Computed values

Formula  Symmetry  System  Theory  Calculated minimum vertical band gap [eV]
Ba2SrO3  Immm  ε_[010] = +1.5%, uniaxial  DD-r2SCANH  4.765
Mg2PbHg3Se3Te3  Cm  -  HSE06  1.250